At the LDA level, Ta2SbVO10 in Pm (at 10 GPa) shows a computed Eg^dir of 1.304 eV.
At the B3LYP level, AlIn₂As₃ in P3m1 shows a computed Eg^dir of 1.448 eV.